Simulation summary

Crystal	Space group	System	Method	Remark	Surface energy per unit area [J m⁻²]
strontium gold phosphide SrAuP	I41md	(100) surface plane, 6.4 Å film	SG4	doubtful: it includes the strain energy of another functional's geometry	0.97
Mg-Ti-Zn compound MgTiZn2	Fm-3m	(110) surface plane, 8.9 Å film	HSE06	doubtful: it includes the strain energy of another functional's geometry	1.26
Hf-Ta-Al compound HfTa2Al2	P4/mbm	(100) surface plane, 10.7 Å film	PBEsol	-	2.73
B2 AlY (110)	-	12.6 Å film	HSEsol	doubtful: it includes the strain energy of another functional's geometry	1.27